Q: What does r2SCAN+rVV10 give for scandium-doped HfO2 in the polar Pca2_1 phase, Sc on 6.25% of cation sites with compensating V_O on 1.56% of O sites ((001) film, +1% biaxial strain, one Hf30Sc2O63 SQS, lowest-barrier unconstrained switching path found, 32 f.u.) (remark: not checked against measurements; the path passes a structure below both polar states)?
A: The switching barrier is 34.2 meV per formula unit.

Task: estimate the PBEsol on rescaled r2SCAN geometries result for the Ir_Cu + C_i defect complex in Cu (Fm-3m) (supercell size: 108 sites) (remark: not checked against measurements).
Answer: binding energy (of the most stable configuration found, positive if they attract) 0.496 eV